| formula | symmetry | method | result |
|---|---|---|---|
| monoclinic ZnWO$_4$ | - | an optimally tuned hybrid (PBE-based, with a spin-orbit correction) | theoretical difference between the minimum direct gap and the fundamental gap with the optimally tuned hybrid functional 0.03 eV |
| potassium sodium bismuth sulfide KNaBiS$_2$ | Pc | an optimally tuned hybrid (PBE-based, with a spin-orbit correction) | theoretical difference between the minimum direct gap and the fundamental gap with the optimally tuned hybrid functional 0.02 eV |
| NiAs-type MgSe | - | an optimally tuned hybrid (PBE-based, with a spin-orbit correction) | theoretical difference between the minimum direct gap and the fundamental gap with the optimally tuned hybrid functional 0.08 eV |
| GeSi$_5$ | Pbam | an optimally tuned hybrid (PBE-based, with a spin-orbit correction) | theoretical difference between the minimum direct gap and the fundamental gap with the optimally tuned hybrid functional 0.04 eV |
| Li5GaGe2O8 | P21 | an optimally tuned hybrid (PBE-based, with a spin-orbit correction) | theoretical difference between the minimum direct gap and the fundamental gap with the optimally tuned hybrid functional 0.00 eV |
| cadmium chloride CdCl$_2$ | P4$_2$/mnm | an optimally tuned hybrid (PBE-based, with a spin-orbit correction) | theoretical difference between the minimum direct gap and the fundamental gap with the optimally tuned hybrid functional 0.10 eV |
| B$_6$AsP$_5$ | C222 | an optimally tuned hybrid (PBE-based, with a spin-orbit correction) | theoretical difference between the minimum direct gap and the fundamental gap with the optimally tuned hybrid functional 0.05 eV |
| MgSi$_4$C$_4$O | P$\bar{3}$m1 | an optimally tuned hybrid (PBE-based) | theoretical difference between the minimum direct gap and the fundamental gap with the optimally tuned hybrid functional 1.27 eV; optimally tuned α$_{SR}$ 19.8 %; ⟨r²⟩ − ⟨r⟩² of the Wannier function used for tuning 2.13 Å² |